DFT results

compound  system  functional  remark  Bader charge on the attacked B atom [e]  atoms-in-molecules (AIM) net charge of the leaving nitrogen [e]  Bader charge q of the attacking H from the incoming molecule [e]  Bader effective charge of the H atom that undergoes transfer [e]
amorphous SiBCN with 8% H (modelled as Si28B24N54C8H10)  reaction B-N + H2 → B-H + H-N of one molecule with one B-N bond, at one 1.4 Å bond picked as typical, with the attacked B bonded to 2 N and 1 C, and the leaving N to 1 H, 1 B and 1 Si at angles of 120° and 123° to the bond, at the transition state  r²SCAN+rVV10  the glass is a bond-switching model; the attacked bond doesn't fully break  2.12  -1.82  -0.46  0.35